## stannite copper cadmium tin sulfide, substitutional vanadium impurity at the cadmium site, 1 in every 4 substituted
PET-OMat-S (machine-learned potential) results
substitution energy: 0.18 eV

## NbS<sub>4</sub>Sn (C2/m), 2D sheet, 1 ML
r2SCAN+D3(BJ) results
work function: 5.69 eV

## ordered Mg<sub>0.5</sub>Hg<sub>0.5</sub>Se(110) (I-42d), d<sub>slab</sub> = 4.2 Å
r2SCAN results
surface energy: 0.30 J/m²

## Al<sub>5</sub>Cu<sub>4</sub>Rh(110) (P4/m), d<sub>slab</sub> = 13.9 Å
vdW-DF-C09 results
work function: 4.09 eV

## ordered In<sub>0.75</sub>Al<sub>0.25</sub>Sb (R3m), substitutional tellurium impurity at the antimony site (site 4 of 4), 1 in every 16 substituted
r2SCAN results
remark: doubtful
substitution energy: 0.17 eV

## Co<sub>4</sub>Pt<sub>3</sub>(100) (I4/mmm), d<sub>slab</sub> = 5.3 Å
PBEsol results
remark: doubtful: the cells may differ in a second way, such as a distortion that only some of them made, so their differences needn't come from the stated change
magnetic moment: 1.20 μB per atom

## I<sub>6</sub>InY (C2), 2D sheet, 2 layers thick
MS1 results
ionization energy: 6.72 eV

## CuRh<sub>3</sub>Y<sub>2</sub> (R-3m), neutral missing copper atom, 24-atom supercell
r2SCAN+rVV10 results
density of states within about 0.4 eV of the Fermi level: 0.763 states/eV per atom

## neptunium dioxide(110) (Fm-3m), d<sub>slab</sub> = 9.4 Å
r2SCAN results
electron affinity: 2.58 eV

## A15 Nb3Al (Pm-3n), Ag substituting for Al, 1 in 8
r2SCAN+SOC results
substitution energy: 1.50 eV

## Al<sub>3</sub>Fe<sub>2</sub>Ni (P4/mmm)
PBEsol+SOC results
density of states within about 0.4 eV of the Fermi level: 0.803 states/eV per atom
largest spin moment on one atom: 0.470 μB
largest orbital moment on one atom, in size: 0.030 μB

## C11b Cr2Al (I4/mmm), Ti substituting for Cr, 1 in 18
LDA results
density of states within about 0.4 eV of the Fermi level: 0.802 states/eV per atom

## Ge<sub>5</sub>SnTe<sub>6</sub> (Pm), neutral missing germanium atom (site 3 of 3), relative to the pure elements, supercell of 24 atoms
r2SCAN+SOC results
remark: doubtful: it includes the strain energy of another functional's geometry
formation energy: 0.35 eV

## AgBr<sub>3</sub>Rb (I4/m), neutral missing silver atom (site 1 of 2), relative to the pure elements, supercell of 30 atoms
MACE-MPA-0 (machine-learned potential) results
formation energy: 1.42 eV

## Bi<sub>2</sub>Sb<sub>4</sub>SeTe<sub>8</sub> (P3m1), neutral bismuth-on-tellurium antisite defect (site 3 of 8), 45-atom supercell
TASK results
calculated widest gap near the Fermi level: 0.466 eV
calculated gap between filled and empty levels: 0.000 eV

## C<sub>3</sub>FeLa<sub>3</sub>(110) (Cmcm), d<sub>slab</sub> = 13.4 Å
BLYP results
remark: doubtful: it includes the strain energy of another functional's geometry
surface energy: 1.33 J/m²